Computed values

At the r2SCAN+rVV10 level, the reaction O-H* + HfCpCl3 → O-HfCl3* + CpH (HfCpCl3 = trichloro(cyclopentadienyl)hafnium) on a-HfO2 (6.7 OH/nm²) (simulation cell cross-section 1.19 nm²) (remark: this method missed its lab check on barriers; one patch of a glass that a learned potential made) shows a transition-state energy relative to the adsorbed state of 1.17 eV and an ETS − E(separated reactants) of -1.24 eV.

According to rev-vdW-DF2//r2SCAN+rVV10, the reaction H* + H* → H2(g) (recombinative desorption) at neighbouring atoms of two dimers in one row (Si-H and Si-H) on H-terminated Si(001)-(2×1) with one Ge atom in the nearest equivalent surface site not bonded to the reaction site (periodic surface cell, 2.36 nm²) (remark: not checked against measurements) has a reaction energy to the separated products of 2.24 eV, a ΔE(ads. products), pre-desorption reaction energy of 2.16 eV and a desorption energy of the gaseous product of 0.08 eV.

At the B2GP-PLYP-D3(BJ)//ωB97X-D3(BJ) level, the gas-phase dissociative electron attachment e⁻ + GeCl3(O2CH) → GeCl2(O2CH)⁻ (rearranged) + Cl (remark: not checked against measurements) shows a 0 K thermochemical threshold energy of -0.14 eV.

According to LC-ωPBE-D3(BJ)/SMD//B3LYP-D4 with no outer waters, [Ge(OH)6]²⁻(aq) + HF(aq) ⇌ [GeF(OH)5]²⁻(aq) + H2O (remark: not checked against measurements, and ωB97M-V/SMD's mean absolute error on binding constants is 8.1 log units) has a log K at 25 °C of 11.8.

According to ωB97M-V//ωB97X-D3(BJ), the gas-phase reaction HCl + Si(NH2)3 → H + SiCl(NH2)3 (second reactant: a molecular model of a K centre, which is a threefold Si with an unpaired electron; surface modeled: silicon nitride) (remark: not checked against measurements) has a reaction enthalpy ΔHr (298 K) of -78.2 kJ mol⁻¹, a ΔG of reaction at 100 °C and 1 bar of -59.6 kJ mol⁻¹, a ΔG of reaction at 200 °C and 1 bar of -55.1 kJ mol⁻¹, a ΔG of reaction at 300 °C and 1 bar of -50.8 kJ mol⁻¹ and a ΔG of reaction at 400 °C and 1 bar of -46.8 kJ mol⁻¹.

At the transition-state theory on rev-vdW-DF2//r2SCAN+rVV10 level, the reaction O-H* + HfCp(NMe2)3 → O-Hf(C5H5)(NMe2)2* + HNMe2 (HfCp(NMe2)3 = (cyclopentadienyl)tris(dimethylamido)hafnium) on OH-terminated a-MoO3 (4.1 OH/nm²) as a model for molybdenum native oxide (A = 1.46 nm², P = 10 Pa) (remark: this method missed its lab check on sticking probabilities; an upper limit; no saddle was found; one patch of a glass that a learned potential made) shows a decadic logarithm of the reaction probability per incident molecule at 250 °C of 0.0.

According to ωB97X-D3(BJ), the transition state of the gas-phase reaction HfCpCl3 + cyclo[CH2SiH2CH2SiH2] → Hf(CH2SiH2CH2SiH2Cl)CpCl2 (singlet path; second reactant: a molecular model of a carbosilane ring of two Si; surface modeled: a low-k organosilicate) (remark: another of the model's groups binds in the highest saddle, which may lie too low) has a Hf-Cl distance (breaking bond) of 2.60 Å, a breaking-bond Hf-Cl MBO of 0.50, a Si-C distance (breaking bond) of 2.17 Å, a breaking-bond Si-C MBO of 0.63, a distance between the Hf and C atoms of the bond being made of 2.51 Å and a Mayer bond order (MBO) of the Hf–C bond being formed of 0.44.

According to ωB97M-V/SMD//B3LYP-D4, the aqueous cleavage of the Si-Si bond of Si(BH3⁻)(SiH3)(OH)-SiH3 (a cluster model of silicon with boron) by OH⁻ (3 added explicit waters, c(etchant) = 1 mol/L, direct no-adduct path instead of the lowest path located) (remark: this method missed its lab check; continuum solvation is poor at so high a charge) has a Gibbs free energy barrier at 25 °C (largest rise from the reactants or any preceding minimum) of 75.9 kJ mol⁻¹.

At the r2SCAN on HSE06 geometries level, N in an interstitial position in 4H-silicon carbide in P6_3mc (4H polytype, charge 0, spin 1/2, about Cs symmetry, nucleus: C with 4 Si at 1.85 to 1.90 Å, 2.78 Å from the atom with the most spin, mean of 4 alike) (remark: in a test radical the isotropic part was over 25% off the all-electron value) shows an isotropic HFCC for ¹³C of 18.2 MHz and an axial component b of the carbon-13 hyperfine tensor (A∥ = a + 2b) of 2.82 MHz.

According to r2SCAN-D4//ωB97X-D3(BJ), the vapor-phase conversion of SiF4 and Al(CH3)3 into SiF3CH3 and Al(CH3)2F by exchange of ligands (remark: not checked against measurements) has a reaction enthalpy ΔHr (298 K) of -71.6 kJ mol⁻¹.

At the LAK on r2SCAN geometries level, an In atom (neighbours O at 2.10, 2.12, 2.12, 2.26 and 2.32 Å; nearest metal In at 3.17 Å; 2.23 Å from the defect) with the most spin in its sphere at an O vacancy (charge +1; the missing O was bonded to 4 In; nearest metals In at 2.2 Å, In at 2.2 Å, In at 2.3 Å, In at 2.7 Å and In at 3.8 Å) in a-In–Ga–Zn–O with cation ratio In:Ga:Zn = 4:1:1 (remark: a learned potential made the glass; it may ionize in a larger cell; this form is never the stable one in HSE06) shows a s-orbital spin population in the atom's PAW sphere of 0.055 electrons, a p-projected spin density integrated over the atomic PAW sphere of 0.034 electrons and a d contribution to the atomic spin moment inside the PAW sphere of 0.006 electrons.

According to transition-state theory on rev-vdW-DF2//r2SCAN+rVV10, the reaction OctSH → C8H17S* + H* (OctSH = 1-octanethiol) on bare (110) face of tungsten (A = 1.48 nm², P = 10 Pa) (remark: this method missed its lab check on sticking probabilities; crowded by its periodic images; with estimated vibrations) has a lg(r_net / s⁻¹) per site, competing pathways excluded, T = 150 °C of 4.3, a lg(r_net / s⁻¹) per site, competing pathways excluded, T = 250 °C of 4.3, a lg(r_net / s⁻¹) per site, competing pathways excluded, T = 350 °C of 4.2 and a lg(r_net / s⁻¹) per site, competing pathways excluded, T = 450 °C of 4.2.